Computed values

## TaCl<sub>5</sub>* → TaCl<sub>4</sub>* + Cl* step on Al-terminated Al<sub>3</sub>Ta(110) at a CH<sub>3</sub>CH(CH<sub>2</sub>)CH<sub>3</sub> precoverage of 3.6 nm⁻², slab cell with a surface area of 1.4 nm²
r²SCAN+rVV10//rev-vdW-DF2 results
remark: the same calculation in rev-vdW-DF2 missed its lab check on clean surfaces' barriers; the layer rearranges into a higher form than its reference, and a lower one may exist
barrier height from the adsorbed reactant to the transition state: 0.29 eV
apparent activation energy relative to the gas-phase reactant: -0.35 eV
ΔE<sub>a</sub>,app (covered − clean), with gas-phase reference states: 1.86 eV

## tetragonal SrTiO3 in I4/mcm, vanadium (V, which isn't a vacancy) on Ti's site, charge 0, spin 1/2, about C1 symmetry, nucleus: O with 1 V at 1.93 Å, 1 Ti at 1.96 Å and 2 Sr at 2.67 to 2.73 Å, 1.93 Å from the atom with the most spin
DFT-HSE06 results
remark: some of the distortion may be the host's own
isotropic ¹⁷O hyperfine constant A<sub>iso</sub>: 2.17 MHz
electron–nuclear dipolar coupling constant T for ¹⁷O (A∥ = A<sub>iso</sub> + 2T): -5.22 MHz
C<sub>Q</sub>(¹⁷O): -2.35 MHz
η<sub>Q</sub>: 0.50
Voronoi spin population of the atom: 0.023 electrons
p-orbital spin population in the atom's PAW sphere: 0.010 electrons

## Al<sub>3</sub>Ti (titanium trialuminide) in I4/mmm, #139, anti-site disordering, D0_22 structure, long-range order parameter S = 0.00 (S = 1 fully ordered, S = 0 random), ferromagnetic initial moments, static lattice, direction-averaged
LDA + Kubo-Greenwood on PBEsol geometries results
remark: not checked against measurements; a cell changed shape, which a film might not allow; relaxed without spin
residual electrical resistivity of the up-spin subband alone (initial moments taken as spin up): 230 micro-ohm cm
spin-resolved residual resistivity for spin opposite to the starting magnetization: 230 micro-ohm cm

## PbZrO3 in Pbam, vanadium (V, which isn't a vacancy) on Pb's site, on the 4h site with 8 O neighbours at a mean 2.73 Å
DFT-r2SCAN results
QTAIM charge of the V atom with the defect in the +3 charge state: 2.26 e
QTAIM charge of the V atom with the defect in the +2 charge state: 2.09 e
QTAIM charge of the V atom with the defect in the +1 charge state: 1.85 e
QTAIM charge of the V atom with the defect in the 0 charge state: 1.50 e
QTAIM charge of the V atom with the defect in the -2 charge state: 1.17 e

## alpha-germanium, carbon interstitial, at the measured lattice, charge +1, spin 1/2, about C2v symmetry, nucleus: Ge with 4 Ge at 2.43 to 2.45 Å, 5.54 Å from the atom with the most spin, mean of 4 alike
DD-PBE0 on HSE06 geometries results
Voronoi spin population of the atom: 0.012 electrons

## one silicon atom adsorbed on a 1T-phase SnS<sub>2</sub> monolayer
rev-vdW-DF2 results
remark: the same calculation in r2SCAN+rVV10 missed its lab check on barriers
adatom migration barrier for hopping in the most favorable direction: 0.363 eV

## Ni<sub>2</sub>Al<sub>3</sub> in P-3m1, #164, iridium dopant on a nickel site, Δμ<sub>i</sub> ≤ 0 and vacancy E<sub>f</sub> ≥ 0 as the only bounds on the rich limits, no limits from other compounds
DFT-r2SCAN results
remark: not checked against measurements
solution energy of Ir under Ni-rich conditions, relative to bulk Ir: -0.55 eV
solution energy of Ir under Al-rich conditions, relative to bulk Ir: -2.15 eV

## H<sub>2</sub>O<sub>2</sub>-mediated cleavage of the Ge–N bond in aqueous solution (O–O bond preserved, oxidised germanium nitride surface modelled as a GeF<sub>3</sub>-NHGe(OH)<sub>3</sub> cluster), with 3 extra explicit water molecules and 1 M etchant, via an associative route other than the lowest route identified
PBE0-D3(BJ)/SMD//B3LYP-D4 results
remark: this method missed its lab check; rough, as a constrained structure stands in for a saddle
Δ‡G at 25 °C (greatest increase from the reactants or any preceding local minimum): 51.9 kJ mol⁻¹

## SnS-type Si<sub>2</sub>STe monolayer, SiS side up and SiTe side down, zigzag polar variant, lattice held at that of the polar form
DFT-PBEsol results
remark: not checked against measurements; the gap closes away from the polar form, so it's sensitive to the k-mesh; the gap closes, so it's sensitive to the k-mesh
total-energy difference E − E(polar): 145.03 meV per 4-atom cell

## AlH3(N(CH3)3) adsorbed on Al/Co-terminated CoAl(110) precovered with 6.6 CO per nm², 0.91 nm² cell
rev-vdW-DF2 results
Bader charge on the adsorbate (net): 0.40 e
change in work function due to adsorption: -2.14 eV
highest harmonic wavenumber of the adsorbate: 3062 cm⁻¹

## m-hafnium(IV) oxide, complex formed by a lanthanum dopant on a hafnium site and a carbon dopant on an oxygen site, charge 0, spin 1/2, on the O site with 4 Hf at a mean 2.20 Å, about C1 symmetry, nucleus: O with 4 Hf at 2.20 to 2.22 Å, 2.7 Å from the atom with the most spin
r²SCAN on HSE06 geometries results
C<sub>Q</sub>(¹⁷O): 0.68 MHz
Voronoi spin population of the atom: 0.013 electrons

## SiO<sub>2</sub>/4H-SiC structure with polar interfaces, O atom (bonded to 1 Si at 1.59 Å and 1 Sb at 1.94 Å with an angle of 142°; bonded to the added Sb; 4.8 Å into the amorphous SiO2 from the interface at the Si face (0001) of 4H-SiC) at a Si dangling bond (backed by three O) with Sb in place of the Si (charge 0; 4.8 Å into the amorphous SiO2 from the interface at the Si face (0001) of 4H-SiC) in a stack
PBEsol ΔSCF on HSE06 geometries results
remark: atoms' shifts narrowly missed their lab check; one small model of the interface
O 1s core-level shift with respect to the mean binding energy in the interior of a-SiO<sub>2</sub> without the defect: -1.19 eV
initial-state contribution to the O 1s core-level shift relative to the mean line position inside defect-free amorphous SiO<sub>2</sub>: -0.55 eV
ΔBE(O 1s), final-state component, w.r.t. avg. BE inside defect-free a-SiO<sub>2</sub>: -0.64 eV